Calculated properties

monoclinic ScNbOSe<sub>3</sub> (space group #12) by r2SCAN+rVV10 → net spin moment 0.00 μ_B/atom
FePd2Sb2 (space group P-6m2) by r2SCAN → net spin moment 0.00 μ_B/atom